Calculated properties

## RuCpEt(CO)2 adsorbed on bare W(110), associative (non-dissociative) adsorption at 0.88 nm⁻²
rev-vdW-DF2 results
shortest bond length between an C atom of the adsorbate and an W atom of the surface: 2.06 Å